A (331) slab of Sr2TmReO6 (space group Fm-3m, #225) (2 O (out of SrO3) termination above SrO (out of SrO3) and Re) was studied in r2SCAN, where its work function Φ equals 3.07 eV. Within r2SCAN, the (001) surface of YRh4ZnIn2 (space group P4/mmm) (ending in half a plane of ZnIn over 2 Rh) is found to have a work function Φ of 4.15 eV. Within r2SCAN, a (001) slab of Zr2Ag (space group I4/mmm, #139) (Zr termination above Zr) is found to have a work function Φ of 3.75 eV. The (20-1) surface of Sr2Ca3Ag2 (space group C2/m) (ending in Ca over Ag, Ca and Ag) was studied in r2SCAN, where its work function Φ equals 2.81 eV. Within r2SCAN, a (001) slab of Ca2AuZn (space group Amm2, #38) (Ca termination above Zn) is found to have a work function Φ of 2.70 eV. Within r2SCAN, a (10-11) slab of YAlSi2 (space group P-3m1, #164) (Si termination above Al) is found to have a work function Φ of 3.90 eV. A (0001) slab of MnPtAl (space group P63/mmc, #194) (half a layer of Mn termination above PtAl) was studied in r2SCAN, where its work function Φ equals 3.79 eV. Within r2SCAN, a (110) slab of La2NiRh2 (space group Cmce, #64) (half a layer of Ni termination above LaRh) is found to have a work function Φ of 2.89 eV.